DFT results

At the hybrid DFT (HSE06) level, Tl3HSe2O8 in #12 shows a theoretical electronic band gap of 4.98 eV.
According to DFT (r2SCAN), Co4Ni4Pd in #139 has an atomic volume of 11.1 Å^3/atom.
According to r²SCAN+U, InTiO3 in P63/mmc (remark: the magnetic order is undecided) has a magnetic moment per atom of 0.09 Bohr magnetons per atom.
According to r²SCAN+U+rVV10, FeRhO2(SO4) in #14 (remark: the magnetic order is undecided) has a maximum local magnetic moment of 3.79 μB, a volume magnetization μ0M of 0.06 T, an unsigned degree of spin polarisation at EF of 92 % and an energy of the lowest non-ferromagnetic order relative to the ferromagnetic state of -7 meV per magnetic atom.
According to r²SCAN+U, the (01-12) facet of SrMnF6 in #148 has an ionisation energy of 9.63 eV.
According to DFT (r2SCAN), the (001) facet of CaMgPb in #129 has a vacuum work function of 2.24 eV.
According to DFT (r2SCAN), Pd6Si in #63 has an atomic volume of 14.8 Å^3/atom.
According to DFT (r2SCAN), TiCo2H6 in Immm has a ρ of 5.17 g cm⁻³, an energy above the lowest-energy combination of other phases of 133 meV/atom, a cohesion energy of 3.18 eV/atom and a DOS at EF of 0.10 per eV per atom.